- adsorbate-free monoclinic HfO2(-111) surface, ordered monolayer of the phosphonic acid C7H9O3P (R-PO(OH)2 → RPO3H* + H*, R = benzyl, H* on a surface anion), coverage 2.29 molecules nm⁻², 1 per surface cell: BEEF-vdW on rev-vdW-DF2 geometries (remark: not checked against measurements; protons moved, so the layer isn't quite the equation's product) energy change per molecule on reaction of the gas with the uncoated surface (negative if energy is released) -3.27 eV
- bare wurtzite ZnO(10-10), ordered monolayer of the phosphonic acid C6H7O3P (R-PO(OH)2 → RPO3H* + H*, R = phenyl, H* on a surface anion), coverage 2.98 molecules nm⁻², 1 per surface cell: BEEF-vdW on rev-vdW-DF2 geometries (remark: not checked against measurements) energy change per molecule on reaction of the gas with the uncoated surface (negative if energy is released) -3.17 eV
- pristine Re(0001), ordered monolayer of the carboxylic acid C11H5F17O2 (R-COOH → RCOO* + ½ H2, R = 1H,1H,2H,2H-perfluorodecyl), coverage 3.81 molecules nm⁻², 1 per surface cell: optB88-vdW on rev-vdW-DF2 geometries (remark: not checked against measurements) energy change per molecule on reaction of the gas with the uncoated surface (negative if energy is released) -2.61 eV
- bare TiC(100), ordered monolayer of the phosphonic acid C8H19O3P (R-PO(OH)2 → RPO3H* + ½ H2, R = octyl), 4.29 molecules per nm², 2 per cell: rev-vdW-DF2 (remark: not checked against measurements) energy change per molecule on reaction of the gas with the uncoated surface (negative if energy is released) -2.34 eV, area-normalized reaction energy with respect to the uncoated substrate and the vapor (negative values favorable) -10.0 eV/nm², bare-substrate work function 4.71 eV
- bare (110) surface of RuO2, ordered monolayer of the amine C6H7N (R-NH2 → RNH2*, R = phenyl), coverage 5.1 molecules nm⁻², 2 per surface cell: r2SCAN+rVV10 on rev-vdW-DF2 geometries (remark: not checked against measurements; r2SCAN+rVV10's magnetism here may be an artefact; without spin, though the layer may be magnetic) energy change per molecule on reaction of the gas with the uncoated surface (negative if energy is released) -1.59 eV
- bare (100) surface of MgO, ordered monolayer of C6H6O (R-OH → RO* + H*, R = phenyl, H* on a surface anion), coverage 3.79 molecules nm⁻², 2 per surface cell: rev-vdW-DF2 (remark: not checked against measurements; protons moved, so the layer isn't quite the equation's product) energy change per molecule on reaction of the gas with the uncoated surface (negative if energy is released) -1.13 eV, area-normalized reaction energy with respect to the uncoated substrate and the vapor (negative values favorable) -4.3 eV/nm²
- bare Pt(111), ordered monolayer of the phosphonic acid C4H11O3P (R-PO(OH)2 → RPO3* + H2, R = butyl), 4.28 molecules per nm², 2 per cell: BEEF-vdW on rev-vdW-DF2 geometries (remark: not checked against measurements) energy change per molecule on reaction of the gas with the uncoated surface (negative if energy is released) 0.47 eV, bare-substrate work function 5.92 eV
- H-terminated Ge(111) (one H per surface Ge atom), ordered monolayer of the alkene C12H7F17 (Ge-H* + R-CH=CH2 → Ge-CH2CH2R*, R = 1H,1H,2H,2H-perfluorodecyl), coverage 2.41 molecules nm⁻², 1 per surface cell: r2SCAN+rVV10 on rev-vdW-DF2 geometries (remark: not checked against measurements) energy change per molecule on reaction of the gas with the uncoated surface (negative if energy is released) -2.06 eV
- bare α-Al2O3(1-102), ordered monolayer of the amine C10H6F17N (R-NH2 → RNH2*, R = 1H,1H,2H,2H-perfluorodecyl), 2.05 molecules per nm², 1 per cell: rev-vdW-DF2 (remark: not checked against measurements) energy change per molecule on reaction of the gas with the uncoated surface (negative if energy is released) -2.52 eV, area-normalized reaction energy with respect to the uncoated substrate and the vapor (negative values favorable) -5.2 eV/nm²
- pristine Ni(111), ordered monolayer of the phosphonic acid C18H39O3P (R-PO(OH)2 → RPO3H* + ½ H2, R = octadecyl), coverage 3.21 molecules nm⁻², 1 per surface cell: rev-vdW-DF2 (remark: not checked against measurements) energy change per molecule on reaction of the gas with the uncoated surface (negative if energy is released) -2.90 eV, area-normalized reaction energy with respect to the uncoated substrate and the vapor (negative values favorable) -9.3 eV/nm², bare-substrate work function 5.39 eV
- bare tetragonal SrTiO3(001), TiO2-ended, ordered monolayer of C6H6O (R-OH → RO* + H*, R = phenyl, H* on a surface anion), coverage 2.2 molecules nm⁻², 2 per surface cell: r2SCAN+rVV10 on rev-vdW-DF2 geometries (remark: not checked against measurements) energy change per molecule on reaction of the gas with the uncoated surface (negative if energy is released) -2.10 eV
- bare WC(0001), ending in W, ordered monolayer of the carboxylic acid C19H38O2 (R-COOH → RCOO* + ½ H2, R = octadecyl), coverage 5.47 molecules nm⁻², 2 per surface cell: rev-vdW-DF2 (remark: not checked against measurements; a carboxylate has bent over, and binds through its carbon too) energy change per molecule on reaction of the gas with the uncoated surface (negative if energy is released) -3.54 eV, area-normalized reaction energy with respect to the uncoated substrate and the vapor (negative values favorable) -19.3 eV/nm²
- rutile GeO2, clean (110) surface, ordered monolayer of the carboxylic acid C19H38O2 (R-COOH → RCOO* + H*, R = octadecyl, H* on a surface anion), coverage 3.74 molecules nm⁻², 2 per surface cell: rev-vdW-DF2 (remark: not checked against measurements; sensitive to the slab's thickness) energy change per molecule on reaction of the gas with the uncoated surface (negative if energy is released) -3.40 eV, area-normalized reaction energy with respect to the uncoated substrate and the vapor (negative values favorable) -12.7 eV/nm²
- bare Mo2N(001) in its β phase, ordered monolayer of the thiol C18H38S (R-SH → RS* + ½ H2, R = octadecyl), coverage 5.54 molecules nm⁻², 1 per surface cell: rev-vdW-DF2 (remark: not checked against measurements; r2SCAN+rVV10's magnetism here may be an artefact; the uncoated surface has a lower, rebuilt form) energy change per molecule on reaction of the gas with the uncoated surface (negative if energy is released) -3.39 eV, area-normalized reaction energy with respect to the uncoated substrate and the vapor (negative values favorable) -18.8 eV/nm²
- adsorbate-free monoclinic ZrO2(-111) surface, ordered monolayer of the carboxylic acid C13H10O2 (R-COOH → RCOO* + H*, R = biphenyl-4-yl, H* on a surface anion), coverage 4.51 molecules nm⁻², 2 per surface cell: rev-vdW-DF2 (remark: not checked against measurements) energy change per molecule on reaction of the gas with the uncoated surface (negative if energy is released) -2.55 eV, area-normalized reaction energy with respect to the uncoated substrate and the vapor (negative values favorable) -11.5 eV/nm²
- Si(111), with one OH on each top Si atom, ordered monolayer of the aminosilane C10H17NSi (O-H* + R-SiMe2(NMe2) → O-SiMe2R* + HNMe2, R = phenyl), coverage 3.13 molecules nm⁻², 2 per surface cell: BEEF-vdW on rev-vdW-DF2 geometries (remark: not checked against measurements; includes a rearrangement of the surface) energy change per molecule on reaction of the gas with the uncoated surface (negative if energy is released) -0.25 eV
- bare hexagonal La2O3(0001), ordered monolayer of the phosphonic acid C6H7O3P (R-PO(OH)2 → RPO3H* + H*, R = phenyl, H* on a surface anion), 4.99 molecules per nm², 2 per cell: rev-vdW-DF2 (remark: not checked against measurements; protons moved, so the layer isn't quite the equation's product; includes a rearrangement of the surface) energy change per molecule on reaction of the gas with the uncoated surface (negative if energy is released) -2.84 eV, area-normalized reaction energy with respect to the uncoated substrate and the vapor (negative values favorable) -14.2 eV/nm²
- bare AlN(10-10), ordered monolayer of the phosphonic acid C7H9O3P (R-PO(OH)2 → RPO3H* + H*, R = benzyl, H* on a surface anion), 2.59 molecules per nm², 2 per cell: optB88-vdW on rev-vdW-DF2 geometries (remark: not checked against measurements; protons moved, so the layer isn't quite the equation's product) energy change per molecule on reaction of the gas with the uncoated surface (negative if energy is released) -7.33 eV
- pristine Al(111), ordered monolayer of the carboxylic acid C12H22O2 (R-COOH → RCOO* + ½ H2, R = undec-10-enyl), coverage 3.63 molecules nm⁻², 1 per surface cell: rev-vdW-DF2 (remark: not checked against measurements; a thicker slab binds a little more weakly) energy change per molecule on reaction of the gas with the uncoated surface (negative if energy is released) -2.60 eV, area-normalized reaction energy with respect to the uncoated substrate and the vapor (negative values favorable) -9.4 eV/nm²
- bare Ta(110), ordered monolayer of the sulfonic acid C10H5F17O3S (R-SO3H → RSO3* + ½ H2, R = 1H,1H,2H,2H-perfluorodecyl), 3.26 molecules per nm², 1 per cell: r2SCAN+rVV10 on rev-vdW-DF2 geometries (remark: not checked against measurements) energy change per molecule on reaction of the gas with the uncoated surface (negative if energy is released) -3.66 eV, bare-substrate work function 5.00 eV
- bare β-Ga2O3(010), ordered monolayer of the phosphonic acid C4H11O3P (R-PO(OH)2 → RPO3H* + H*, R = butyl, H* on a surface anion), 1.46 molecules per nm², 1 per cell: r2SCAN+rVV10 on rev-vdW-DF2 geometries (remark: not checked against measurements; the uncoated surface has a lower, rebuilt form; protons moved, so the layer isn't quite the equation's product) energy change per molecule on reaction of the gas with the uncoated surface (negative if energy is released) -5.00 eV
- rutile TiO2, clean (110) surface, ordered monolayer of the alcohol C12H26O (R-OH → RO* + H*, R = dodecyl, H* on a surface anion), coverage 3.49 molecules nm⁻², 2 per surface cell: rev-vdW-DF2 (remark: not checked against measurements; sensitive to the slab's thickness; protons moved, so the layer isn't quite the equation's product) energy change per molecule on reaction of the gas with the uncoated surface (negative if energy is released) -2.13 eV, area-normalized reaction energy with respect to the uncoated substrate and the vapor (negative values favorable) -7.4 eV/nm²
- pristine Au(111), ordered monolayer of the alcohol C8H18O (R-OH → RO* + ½ H2, R = octyl), coverage 5.49 molecules nm⁻², 2 per surface cell: optB88-vdW on rev-vdW-DF2 geometries (remark: not checked against measurements; without the herringbone reconstruction) energy change per molecule on reaction of the gas with the uncoated surface (negative if energy is released) -0.06 eV
- pristine Ag(111), ordered monolayer of the alkyne C20H38 (R-C≡CH → RCC* + ½ H2, R = octadecyl), coverage 5.56 molecules nm⁻², 2 per surface cell: BEEF-vdW on rev-vdW-DF2 geometries (remark: not checked against measurements) energy change per molecule on reaction of the gas with the uncoated surface (negative if energy is released) -0.79 eV, bare-substrate work function 4.65 eV
- bare θ-TaN(0001), ending in Ta, ordered monolayer of the amine C6H7N (R-NH2 → RNH2*, R = phenyl), coverage 3.84 molecules nm⁻², 2 per surface cell: rev-vdW-DF2 (remark: not checked against measurements; the uncoated surface has a lower, rebuilt form; a ring has leant over, and binds through its carbons) energy change per molecule on reaction of the gas with the uncoated surface (negative if energy is released) -2.34 eV, area-normalized reaction energy with respect to the uncoated substrate and the vapor (negative values favorable) -9.0 eV/nm²
- pristine Rh(111), ordered monolayer of the phosphonic acid C2H7O3P (R-PO(OH)2 → RPO3H* + ½ H2, R = ethyl), coverage 4.02 molecules nm⁻², 1 per surface cell: r2SCAN+rVV10 on rev-vdW-DF2 geometries (remark: not checked against measurements) energy change per molecule on reaction of the gas with the uncoated surface (negative if energy is released) -1.91 eV, bare-substrate work function 5.25 eV
- bare (100) surface of ZrN, ordered monolayer of the carboxylic acid C9H18O2 (R-COOH → RCOO* + ½ H2, R = octyl), coverage 3.82 molecules nm⁻², 2 per surface cell: r2SCAN+rVV10 on rev-vdW-DF2 geometries (remark: not checked against measurements) energy change per molecule on reaction of the gas with the uncoated surface (negative if energy is released) -3.75 eV, bare-substrate work function 2.28 eV
- bare NiAl(110), ordered monolayer of the phosphonic acid C18H39O3P (R-PO(OH)2 → RPO3H* + ½ H2, R = octadecyl), 4.33 molecules per nm², 1 per cell: rev-vdW-DF2 (remark: not checked against measurements) energy change per molecule on reaction of the gas with the uncoated surface (negative if energy is released) -3.77 eV, area-normalized reaction energy with respect to the uncoated substrate and the vapor (negative values favorable) -16.3 eV/nm², bare-substrate work function 4.96 eV
- bare Cu(110), ordered monolayer of the thiol C12H26S (R-SH → RS* + ½ H2, R = dodecyl), 3.72 molecules per nm², 1 per cell: optB88-vdW on rev-vdW-DF2 geometries (remark: not checked against measurements; without the metal adatoms that real thiolates bind; a thicker slab binds a little more weakly) energy change per molecule on reaction of the gas with the uncoated surface (negative if energy is released) -2.69 eV
- bare (100) surface of TiN, ordered monolayer of the carboxylic acid C7H5F9O2 (R-COOH → RCOO* + ½ H2, R = 1H,1H,2H,2H-perfluorohexyl), coverage 2.8 molecules nm⁻², 1 per surface cell: r2SCAN+rVV10 on rev-vdW-DF2 geometries (remark: not checked against measurements) energy change per molecule on reaction of the gas with the uncoated surface (negative if energy is released) -2.90 eV, bare-substrate work function 2.80 eV
- 4H-polytype SiC(0001) with every topmost Si atom bearing one OH, ordered monolayer of the aminosilane C12H29NSi (O-H* + R-SiMe2(NMe2) → O-SiMe2R* + HNMe2, R = octyl), coverage 2.44 molecules nm⁻², 1 per surface cell: rev-vdW-DF2 (remark: not checked against measurements; on the hexagonally stacked one of this polytype's two terraces) energy change per molecule on reaction of the gas with the uncoated surface (negative if energy is released) -0.55 eV, area-normalized reaction energy with respect to the uncoated substrate and the vapor (negative values favorable) -1.4 eV/nm²
- bare rutile SnO2(110), ordered monolayer of the phosphonic acid C6H2F5O3P (R-PO(OH)2 → RPO3H* + H*, R = pentafluorophenyl, H* on a surface anion), 2.33 molecules per nm², 1 per cell: BEEF-vdW on rev-vdW-DF2 geometries (remark: not checked against measurements; sensitive to the slab's thickness; protons moved, so the layer isn't quite the equation's product) energy change per molecule on reaction of the gas with the uncoated surface (negative if energy is released) -3.42 eV